{"formula": "the product complex of the gas-phase abstraction Si(OCH3)4 + O → Si(OCH2)(OCH3)3 + OH", "case": "triplet", "xc": "ωB97X-D3(BJ)", "d(C–H) for the bond broken by the reaction [Å]": 2.23, "C–H Mayer BO (bond cleaved in the reaction)": 0.10, "r(O–H) for the bond made in the reaction [Å]": 0.99, "Mayer bond order of the O–H bond formed in the reaction": 0.94}
{"formula": "the transition state of the gas-phase abstraction Al(N(CH3)2)3 + O → Al(CH3NCH2)(N(CH3)2)2 + OH", "case": "triplet path", "xc": "ωB97X-D3(BJ)", "breaking C–H bond length [Å]": 1.25, "Mayer bond order (MBO) of the C–H bond being broken": 0.65, "bond-forming O···H distance [Å]": 1.34, "Mayer bond order (MBO) of the O–H bond being formed": 0.32}
{"formula": "transition state for the gas-phase abstraction reaction B(CH3)3 + OH → B(CH2)(CH3)2 + H2O", "case": "doublet path", "xc": "ωB97X-D3(BJ)", "breaking C–H bond length [Å]": 1.18, "Mayer bond order (MBO) of the C–H bond being broken": 0.72, "bond-forming O···H distance [Å]": 1.43, "Mayer bond order (MBO) of the O–H bond being formed": 0.29}
{"formula": "the reactant complex of the gas-phase abstraction Ru(chd)(CO)3 + F → Ru(cyclo[CH2CHCHCHCHCH])(CO)3 + HF", "case": "doublet; chd: 1,3-cyclohexadiene", "xc": "ωB97X-D3(BJ)", "d(C–H) for the bond broken by the reaction [Å]": 1.10, "C–H Mayer BO (bond cleaved in the reaction)": 0.92, "r(F–H) for the bond made in the reaction [Å]": 2.37, "Mayer bond order of the F–H bond formed in the reaction": 0.00}